corundum-type Ga2O3, (0001) face, thickness t = 4.5 Å by DFT-r2SCAN → electron affinity 3.4 eV; vs experimental value: Ga2O3 (β): electron affinity = 4 eV (bulk)